Computed values

Crystal, Symmetry, Method, Density [g/cc], Formation energy ΔEcp relative to the most competing phases [meV per atom]
NiCu16ZnGe6, Pm, HSE06 hybrid DFT, 8.53, 26